Computed values

Task: estimate the harmonic transition-state theory on r2SCAN+rVV10//rev-vdW-DF2 result for *SiI → *I + *Si on Mo(110), Si precoverage 16.9 atoms/nm² (1.12 nm² cell) (remark: the same calculation in rev-vdW-DF2 missed its lab check on clean surfaces' barriers; the surface itself rearranges; the barrier may be too high, as the path starts above the reactants' lowest state; the saddle has no imaginary mode on a rigid slab).
Answer: log10 of the rate constant of the forward reaction in s⁻¹ at 200 °C 8.5, log10 of the rate constant of the forward reaction in s⁻¹ at 300 °C 9.3 and log10 of the rate constant of the forward reaction in s⁻¹ at 400 °C 9.9

Q: What does harmonic transition-state theory on rev-vdW-DF2 give for the reaction PhEt* + O* → cyclo[C(CH2CH2)CHCHCHCHCH]* + OH* on Ru(10-15) (PhEt: ethylbenzene) (remark: this method missed its lab check on barriers)?
A: The log10 of the site-normalized forward rate constant in s⁻¹ at unit coverages, 200 °C is -3.0, the log10 of the site-normalized forward rate constant in s⁻¹ at unit coverages, 300 °C is -0.4, the log10 of the site-normalized forward rate constant in s⁻¹ at unit coverages, 400 °C is 1.5 and the log10 of the reverse rate constant in s⁻¹ at 300 °C, per site at unit coverages is 0.2.